crystal; system; theory; remark; result
amorphous La2O3 network; reaction La-O + H2 → La-H + H-O of one molecule with one La-O bond, a single typical 2.41 Å bond between the attacked La (bound to 7 O) and the leaving O (bound to 3 La, angles to the bond 104° and 122°); transition-state theory on r2SCAN+rVV10; "not checked against measurements; a learned potential made the glass; other bonds change too; may be several orders of magnitude too high; the search is unsure in glasses with a metal; the attacked bond doesn't fully break; includes a lasting rearrangement of the glass; the product is barely a minimum; no tunnelling or back reaction"; log₁₀ of the pseudo-first-order rate constant per bond in s⁻¹, in equilibrium with gas at 1 bar and 25 °C -10.4
amorphous HfSiO4 network; reaction Si-O + HCl → Si-Cl + H-O of one molecule with one Si-O bond, representative scissile bond of 1.62 Å, attacked Si center 4-fold coordinated by O, departing O 2-fold by Si with a bond angle of 138°; transition-state theory on r2SCAN+rVV10; "not checked against measurements; a learned potential made the glass; other bonds change too; the search is unsure in glasses with a metal; rough, as the saddle's unstable mode wasn't resolved; the attacked bond doesn't fully break; no tunnelling or back reaction"; "log₁₀ of the pseudo-first-order rate constant per bond in s⁻¹, in equilibrium with gas at 1 bar and 400 °C -8.6; log₁₀ of the pseudo-first-order rate constant per bond in s⁻¹, in equilibrium with gas at 1 bar and 900 °C -2.7"
amorphous GeS2 network; reaction S-S + NH3 → S-NH2 + H-S of one molecule with one S-S bond, at one 2.05 Å bond picked for a low transition state and for a low product, with the attacked S bonded to 1 S and 1 Ge, and the leaving S to 1 S and 1 Ge at an angle of 104° to the bond; transition-state theory on r2SCAN+rVV10; "not checked against measurements; a learned potential made the glass; other bonds change too; may be several orders of magnitude too high; no tunnelling or back reaction"; log₁₀ of the pseudo-first-order rate constant per bond in s⁻¹, in equilibrium with gas at 1 bar and 25 °C -19.9
silicon (amorphous, hydrogenated, 10 at.% H, cell formula H12Si108); reaction Si-H + HCl → Si-Cl + H2 of one molecule with one Si-H bond, Si–H bond of 1.5 Å selected to give a low product energy, with 1 H and 3 Si around the attacked Si and 1 Si on the leaving H; transition-state theory on r2SCAN+rVV10; "not checked against measurements; a learned potential made the glass; some cells of the glass have a lower form; may be several orders of magnitude too high; no tunnelling or back reaction"; log₁₀ of the pseudo-first-order rate constant per bond in s⁻¹, in equilibrium with gas at 1 bar and 25 °C -11.6